Simulation summary

1. clean wurtzite ZnO(10-10), C atom (in C6H14N; bonded to 3 H and C; one of 4 alike) of the adsorbed product of the step SiH3* → SiH2* + H* (earlier: SiH3(NiPr2) dissociates at its bond to NiPr2), adsorbed at a surface density of 0.75 × 10¹⁴ per cm²: HSE06 ΔSCF on r2SCAN+rVV10 geometries (remark: its lab check passed, but had no case like this; the product may have lower forms) C 1s BE (vs. E<sub>vac</sub> of the adsorbate-free surface, one-point calibration to experiment) 289.27 eV